Calculated properties

Within r²SCAN, trigonal Na3ReO5 (P3_121) is found to have a maximum thickness-shear-mode (TSM) coupling coefficient k² of 6.4 %, a highest transverse thin-film piezoelectric coefficient e_31,f of 0.53 C/m² and a maximum harvesting FOM (e_31,f)²/(ε_0ε_r) of 3.4 GPa.